Calculated properties

| Formula | Symmetry | Theory | Result |
|---|---|---|---|
| LiBePO4 | R3 | r2SCAN0 | net moment 0.00 μB/atom |
| ZrNiBi | F-43m | DFT-r2SCAN | bulk modulus 115 GPa |